Calculated properties

Crystal  Symmetry  System  Functional  Result
molybdenum gallium fluoride (MoGaF₆)  Fm3̄m  -  MACE-MPA-0 (machine-learned potential)  lowest zone-center optical phonon frequency (negative if imaginary) -93.03 cm^-1
chromium diarsenide  P6₃/mmc  -  PET-OMat-S (machine-learned potential)  lowest zone-center optical phonon frequency (negative if imaginary) 52.70 cm^-1
tungsten palladium nickel germanide (WPdNi₂Ge₂)  P4mm  -  MACE-MPA-0 (machine-learned potential)  lowest zone-center optical phonon frequency (negative if imaginary) 79.59 cm^-1
intermetallic FeRhIr₄  Amm2  -  PET-OMat-S (machine-learned potential)  lowest zone-center optical phonon frequency (negative if imaginary) 113.1 cm^-1
Ti₃SiGe  Cmcm  -  DFT (PBEsol)  lowest zone-center optical phonon frequency (negative if imaginary) 75.25 cm^-1
Ta₂Si₅C₇  R3m  -  PET-OMat-S (machine-learned potential)  lowest zone-center optical phonon frequency (negative if imaginary) 46.63 cm^-1
intermetallic Ni₂CuAl₄  I4/mmm  -  PET-OMat-S (machine-learned potential)  lowest zone-center optical phonon frequency (negative if imaginary) 66.47 cm^-1
intermetallic RuCu₂Al₄  Cmmm  -  MACE-MPA-0 (machine-learned potential)  lowest zone-center optical phonon frequency (negative if imaginary) 85.70 cm^-1
Pb3Sc2O6  I4/mmm  -  MACE-MPA-0 (machine-learned potential)  lowest zone-center optical phonon frequency (negative if imaginary) -79.68 cm^-1
C₂Cl₄N₃P  Cmcm  at 4 GPa  rVV10  lowest zone-center optical phonon frequency (negative if imaginary) 45.66 cm^-1
RuFe2ZnC  P4/mmm  -  MACE-MPA-0 (machine-learned potential)  lowest zone-center optical phonon frequency (negative if imaginary) 88.30 cm^-1
Ti₂Rh₂CoCuAl₂  P4̄m2  -  r2SCAN meta-GGA  lowest zone-center optical phonon frequency (negative if imaginary) 120.3 cm^-1
intermetallic MoCo₇  P6̄m2  -  DFT (PBEsol)  lowest zone-center optical phonon frequency (negative if imaginary) 135.2 cm^-1
ordered NaNbSe₀.₅S₂.₅  Cm  -  SevenNet-0 (machine-learned potential)  lowest zone-center optical phonon frequency (negative if imaginary) 36.77 cm^-1
CoPdZnO4  Imma  -  PET-OMat-S (machine-learned potential)  lowest zone-center optical phonon frequency (negative if imaginary) 144.9 cm^-1
COSe  R3m  +4.5% biaxial strain in the (10-10) plane  HSE06+D3  lowest zone-center optical phonon frequency (negative if imaginary) 63.05 cm^-1
alpha-cristobalite silica  P4₁2₁2  -  r2SCAN meta-GGA  lowest zone-center optical phonon frequency (negative if imaginary) 48.87 cm^-1
carbon dioxide  P4₂/mnm  at 2 GPa  HSE06+D3  lowest zone-center optical phonon frequency (negative if imaginary) 114.7 cm^-1
intermetallic Ag₅Sn₄  I4/mmm  -  PET-OMAD-S (machine-learned potential)  lowest zone-center optical phonon frequency (negative if imaginary) 19.96 cm^-1
lutetium silicide (Lu₃Si₇)  Cmmm  -  MACE-MPA-0 (machine-learned potential)  lowest zone-center optical phonon frequency (negative if imaginary) -99.21 cm^-1
Sr₂Ni₂As₂N  C2/m  -  SevenNet-l3i5 (machine-learned potential)  lowest zone-center optical phonon frequency (negative if imaginary) 60.99 cm^-1
C2H3P  Cmc21  at 3 GPa  HSE06+D3  lowest zone-center optical phonon frequency (negative if imaginary) 93.70 cm^-1
intermetallic TiCoBi  F4̄3m  -  DFT-LDA  lowest zone-center optical phonon frequency (negative if imaginary) 213.0 cm^-1
indium gallium magnesium oxide (InGaMgO₄)  R3m  -  DFT (PBEsol)  lowest zone-center optical phonon frequency (negative if imaginary) 98.00 cm^-1; ε∞ (isotropic average) 4.014; mean long-wavelength refractive index 2.003; extraordinary minus ordinary refractive index -0.054